{"compound": "Ti₂FeAl₃", "space_group": "P6₃/mmc, #194", "method": "SevenNet-l3i5 (machine-learned potential)", "G_VRH [GPa]": 65.28, "Young's modulus (Voigt–Reuss–Hill average) [GPa]": 169.0, "C11 [GPa]": 227.0, "C12 [GPa]": 107.1, "C13 [GPa]": 83.08, "C33 [GPa]": 235.2}
{"compound": "Ti3NbMo5", "space_group": "Imm2", "method": "PET-MAD-S 1.6 (machine-learned potential)", "G_VRH [GPa]": 47.62, "Young's modulus (Voigt–Reuss–Hill average) [GPa]": 129.2, "highest zone-center phonon frequency of the computed cell [cm^-1]": 261.9, "excess enthalpy over a mechanical mixture of I4/mmm Nb₄Mo₅ and I4/mmm Ti₄Mo₅ [meV/atom]": -7.228, "Poisson's ratio (Voigt–Reuss–Hill average)": 0.357, "polycrystalline longitudinal sound velocity [km/s]": 5.126}
{"compound": "Sn3Se2S4", "space_group": "Cm", "method": "MACE-MPA-0+D3(BJ) (machine-learned potential)", "G_VRH [GPa]": 22.64, "Young's modulus (Voigt–Reuss–Hill average) [GPa]": 56.39, "highest zone-center phonon frequency of the computed cell [cm^-1]": 323.5, "excess enthalpy over a mechanical mixture of R3̄m SnS₂ and R3̄m SnSe₂ [meV/atom]": 7.055, "Poisson's ratio (Voigt–Reuss–Hill average)": 0.245}
{"compound": "V₂Ni₃", "space_group": "Cmcm, #63", "method": "MACE-MPA-0 (machine-learned potential)", "G_VRH [GPa]": 70.11, "Young's modulus (Voigt–Reuss–Hill average) [GPa]": 186.2, "Poisson's ratio (Voigt–Reuss–Hill average)": 0.328, "polycrystalline longitudinal sound velocity [km/s]": 5.902, "isotropic aggregate VS [km/s]": 2.989, "elastic-constant Debye temperature TD [K]": 438.6}
{"compound": "AgInSTe", "space_group": "Cc", "method": "DFT-PBEsol", "G_VRH [GPa]": 15.30, "Young's modulus (Voigt–Reuss–Hill average) [GPa]": 41.77, "Poisson's ratio (Voigt–Reuss–Hill average)": 0.365, "polycrystalline longitudinal sound velocity [km/s]": 3.566, "isotropic aggregate VS [km/s]": 1.643}
{"compound": "HfTiMoPd", "space_group": "P4mm, #99", "method": "PET-OMAD-S (machine-learned potential)", "G_VRH [GPa]": 49.63, "Young's modulus (Voigt–Reuss–Hill average) [GPa]": 134.5, "C11 [GPa]": 211.5, "C12 [GPa]": 134.3, "C13 [GPa]": 115.2, "C33 [GPa]": 237.1}
{"compound": "K₅AuP₂", "space_group": "R3̄m, #166", "method": "PET-OMat-S (machine-learned potential)", "G_VRH [GPa]": 8.80, "Young's modulus (Voigt–Reuss–Hill average) [GPa]": 22.96, "C11 [GPa]": 35.10, "C12 [GPa]": 17.40, "C13 [GPa]": 6.19, "C33 [GPa]": 46.84}
{"compound": "Sc₃BiSe₄S₂", "space_group": "P2₁/m, #11", "method": "PET-OMat-S (machine-learned potential)", "G_VRH [GPa]": 24.45, "Young's modulus (Voigt–Reuss–Hill average) [GPa]": 63.74, "highest zone-center phonon frequency of the computed cell [cm^-1]": 299.4, "excess enthalpy over a mechanical mixture of P21/m Sc₃BiS₆ and P21/m Sc₃BiSe₆ [meV/atom]": 9.497, "Poisson's ratio (Voigt–Reuss–Hill average)": 0.303, "polycrystalline longitudinal sound velocity [km/s]": 4.100}
{"compound": "Ir₇Ga", "space_group": "Fm3̄m, #225", "method": "SevenNet-l3i5 (machine-learned potential)", "G_VRH [GPa]": 107.5, "Young's modulus (Voigt–Reuss–Hill average) [GPa]": 291.3, "C11 [GPa]": 425.6, "C12 [GPa]": 289.8, "C44 [GPa]": 146.2, "Poisson's ratio (Voigt–Reuss–Hill average)": 0.355}
{"compound": "Zr₄OsRu₃Fe₄Sn₄", "space_group": "P4̄3m, #215", "method": "PET-OMat-S (machine-learned potential)", "G_VRH [GPa]": 93.01, "Young's modulus (Voigt–Reuss–Hill average) [GPa]": 235.8, "C11 [GPa]": 291.5, "C12 [GPa]": 108.2, "C44 [GPa]": 93.93, "highest zone-center phonon frequency of the computed cell [cm^-1]": 254.8}
{"compound": "Nb₂Mo₃Si₁₀", "space_group": "Fmmm, #69", "method": "PET-OMat-S (machine-learned potential)", "G_VRH [GPa]": 137.3, "Young's modulus (Voigt–Reuss–Hill average) [GPa]": 330.5, "Poisson's ratio (Voigt–Reuss–Hill average)": 0.204, "polycrystalline longitudinal sound velocity [km/s]": 7.882, "isotropic aggregate VS [km/s]": 4.808, "elastic-constant Debye temperature TD [K]": 654.9}
{"compound": "Ti2CoPd", "space_group": "Cmmm", "method": "SevenNet-l3i5 (machine-learned potential)", "G_VRH [GPa]": 31.81, "Young's modulus (Voigt–Reuss–Hill average) [GPa]": 88.58, "C11 [GPa]": 167.6, "C12 [GPa]": 116.9, "C13 [GPa]": 122.7, "C33 [GPa]": 174.2}
{"compound": "TaNbCl6Br2", "space_group": "C2", "method": "DFT (LDA)", "G_VRH [GPa]": 14.19, "Young's modulus (Voigt–Reuss–Hill average) [GPa]": 37.27, "highest zone-center phonon frequency of the computed cell [cm^-1]": 392.9, "excess enthalpy over a mechanical mixture of C2/m NbCl₃Br and C2/m TaCl₃Br [meV/atom]": -1.866, "Poisson's ratio (Voigt–Reuss–Hill average)": 0.313}
{"compound": "Ag₂InSe₂S", "space_group": "Cc, #9", "method": "PET-OMat-S (machine-learned potential)", "G_VRH [GPa]": 9.11, "Young's modulus (Voigt–Reuss–Hill average) [GPa]": 25.72, "Poisson's ratio (Voigt–Reuss–Hill average)": 0.411, "polycrystalline longitudinal sound velocity [km/s]": 3.355, "isotropic aggregate VS [km/s]": 1.302, "elastic-constant Debye temperature TD [K]": 146.8}
{"compound": "Mg₃MnO₄", "space_group": "I4/mmm, #139", "method": "SevenNet-0 (machine-learned potential)", "remark": "not the ground state", "G_VRH [GPa]": 72.62, "Young's modulus (Voigt–Reuss–Hill average) [GPa]": 184.9, "C11 [GPa]": 214.4, "C12 [GPa]": 96.98, "C13 [GPa]": 95.78, "C33 [GPa]": 217.5}
{"compound": "NiSiO₃ (nickel metasilicate)", "space_group": "C2/c, #15", "method": "PET-OMat-S (machine-learned potential)", "G_VRH [GPa]": 62.08, "Young's modulus (Voigt–Reuss–Hill average) [GPa]": 156.6, "Poisson's ratio (Voigt–Reuss–Hill average)": 0.261, "polycrystalline longitudinal sound velocity [km/s]": 6.891, "isotropic aggregate VS [km/s]": 3.918, "elastic-constant Debye temperature TD [K]": 581.9}
{"compound": "Nb₂IrPdSi₂", "space_group": "Pmc2₁, #26", "method": "MACE-MPA-0 (machine-learned potential)", "G_VRH [GPa]": 94.47, "Young's modulus (Voigt–Reuss–Hill average) [GPa]": 248.7, "Poisson's ratio (Voigt–Reuss–Hill average)": 0.316, "polycrystalline longitudinal sound velocity [km/s]": 5.913, "isotropic aggregate VS [km/s]": 3.065, "elastic-constant Debye temperature TD [K]": 415.3}
{"compound": "Sr₂ZnPBi", "space_group": "P2₁/m, #11", "method": "DFT-PBEsol", "G_VRH [GPa]": 19.36, "Young's modulus (Voigt–Reuss–Hill average) [GPa]": 48.91, "Poisson's ratio (Voigt–Reuss–Hill average)": 0.263, "polycrystalline longitudinal sound velocity [km/s]": 3.362, "isotropic aggregate VS [km/s]": 1.906}
{"compound": "MgHg₂Se₃", "space_group": "Cm, #8", "method": "DFT-PBEsol", "G_VRH [GPa]": 14.04, "Young's modulus (Voigt–Reuss–Hill average) [GPa]": 38.48, "Poisson's ratio (Voigt–Reuss–Hill average)": 0.370, "polycrystalline longitudinal sound velocity [km/s]": 3.229, "isotropic aggregate VS [km/s]": 1.464, "elastic-constant Debye temperature TD [K]": 161.9}
{"compound": "TiMoSn", "space_group": "I4/mmm, #139", "method": "SevenNet-0 (machine-learned potential)", "G_VRH [GPa]": 20.95, "Young's modulus (Voigt–Reuss–Hill average) [GPa]": 59.41, "C11 [GPa]": 157.4, "C12 [GPa]": 87.96, "C13 [GPa]": 113.0, "C33 [GPa]": 140.2}
{"compound": "HgTl₂PbBr₄", "space_group": "C2/m, #12", "method": "SevenNet-l3i5 (machine-learned potential)", "remark": "doubtful: it relaxed to a cell whose proportions differ from the given one's by over 8%", "G_VRH [GPa]": 2.68, "Young's modulus (Voigt–Reuss–Hill average) [GPa]": 6.81, "Poisson's ratio (Voigt–Reuss–Hill average)": 0.269, "polycrystalline longitudinal sound velocity [km/s]": 1.183, "isotropic aggregate VS [km/s]": 0.665, "elastic-constant Debye temperature TD [K]": 65.05}
{"compound": "Ta2WCo12", "space_group": "I4/m", "method": "EAM (force field)", "G_VRH [GPa]": 49.29, "Young's modulus (Voigt–Reuss–Hill average) [GPa]": 136.7, "C11 [GPa]": 259.2, "C12 [GPa]": 140.6, "C13 [GPa]": 200.7, "C33 [GPa]": 222.6}
{"compound": "InGaTeS₅", "space_group": "P1, #1", "method": "DFT-r2SCAN", "G_VRH [GPa]": 9.23, "Young's modulus (Voigt–Reuss–Hill average) [GPa]": 23.06, "Poisson's ratio (Voigt–Reuss–Hill average)": 0.250, "polycrystalline longitudinal sound velocity [km/s]": 2.796, "isotropic aggregate VS [km/s]": 1.615, "elastic-constant Debye temperature TD [K]": 176.4}
{"compound": "PdCu₅Ag₃", "space_group": "Imm2, #44", "method": "MACE-MPA-0 (machine-learned potential)", "G_VRH [GPa]": 34.13, "Young's modulus (Voigt–Reuss–Hill average) [GPa]": 93.02, "highest zone-center phonon frequency of the computed cell [cm^-1]": 184.7, "excess enthalpy over a mechanical mixture of I4/mmm PdCu₈ and I4/mmm PdAg₈ [meV/atom]": 81.20, "Poisson's ratio (Voigt–Reuss–Hill average)": 0.363, "polycrystalline longitudinal sound velocity [km/s]": 4.079}
{"compound": "La4YGa5", "space_group": "P4/mmm", "method": "PET-MAD-S 1.6 (machine-learned potential)", "remark": "doubtful: it relaxed to a cell whose proportions differ from the given one's by over 8%", "G_VRH [GPa]": 16.15, "Young's modulus (Voigt–Reuss–Hill average) [GPa]": 43.18, "C11 [GPa]": 59.50, "C12 [GPa]": 29.20, "C13 [GPa]": 55.54, "C33 [GPa]": 79.99}
{"compound": "Y2LuAu5", "space_group": "Amm2", "method": "PET-OMAD-S (machine-learned potential)", "G_VRH [GPa]": 34.84, "Young's modulus (Voigt–Reuss–Hill average) [GPa]": 93.51, "highest zone-center phonon frequency of the computed cell [cm^-1]": 161.7, "Poisson's ratio (Voigt–Reuss–Hill average)": 0.342, "polycrystalline longitudinal sound velocity [km/s]": 3.324, "isotropic aggregate VS [km/s]": 1.629}
{"compound": "Au₂SiTe₄", "space_group": "I4̄2m, #121", "method": "PET-OMat-S (machine-learned potential)", "G_VRH [GPa]": 6.05, "Young's modulus (Voigt–Reuss–Hill average) [GPa]": 16.91, "C11 [GPa]": 30.17, "C12 [GPa]": 21.73, "C13 [GPa]": 27.94, "C33 [GPa]": 45.03}
{"compound": "Li₂Hf₃ZrN₆", "space_group": "Cm, #8", "method": "PET-OMat-S (machine-learned potential)", "G_VRH [GPa]": 72.67, "Young's modulus (Voigt–Reuss–Hill average) [GPa]": 183.7, "highest zone-center phonon frequency of the computed cell [cm^-1]": 678.0, "excess enthalpy over a mechanical mixture of P3̄m1 LiHf₂N₃ and P3̄m1 LiZr₂N₃ [meV/atom]": 1.000, "Poisson's ratio (Voigt–Reuss–Hill average)": 0.264, "polycrystalline longitudinal sound velocity [km/s]": 5.143}
{"compound": "Pb7Se6Te", "space_group": "C2/m", "method": "DFT-PBEsol", "G_VRH [GPa]": 29.22, "Young's modulus (Voigt–Reuss–Hill average) [GPa]": 73.84, "Poisson's ratio (Voigt–Reuss–Hill average)": 0.263, "polycrystalline longitudinal sound velocity [km/s]": 3.300, "isotropic aggregate VS [km/s]": 1.871}
{"compound": "CaLa₃Te₄", "space_group": "P6₃/mmc, #194", "method": "PET-OMAD-S (machine-learned potential)", "G_VRH [GPa]": 14.59, "Young's modulus (Voigt–Reuss–Hill average) [GPa]": 39.78, "C11 [GPa]": 57.50, "C12 [GPa]": 43.83, "C13 [GPa]": 41.25, "C33 [GPa]": 68.86}
{"compound": "Pt₆AgAu₃Cu₄", "space_group": "P1, #1", "method": "EAM (force field)", "G_VRH [GPa]": 53.67, "Young's modulus (Voigt–Reuss–Hill average) [GPa]": 148.3, "highest zone-center phonon frequency of the computed cell [cm^-1]": 207.2, "excess enthalpy over a mechanical mixture of C2/m Pt₃Ag₂Cu₂ and C2/m Pt₃Au₂Cu₂ [meV/atom]": -4.150, "Poisson's ratio (Voigt–Reuss–Hill average)": 0.382, "polycrystalline longitudinal sound velocity [km/s]": 3.991}
{"compound": "Sr₂GaSiN", "space_group": "P2₁/m, #11", "method": "DFT-PBEsol", "G_VRH [GPa]": 35.26, "Young's modulus (Voigt–Reuss–Hill average) [GPa]": 86.97, "highest zone-center phonon frequency of the computed cell [cm^-1]": 617.3, "Poisson's ratio (Voigt–Reuss–Hill average)": 0.233, "polycrystalline longitudinal sound velocity [km/s]": 4.891, "isotropic aggregate VS [km/s]": 2.885}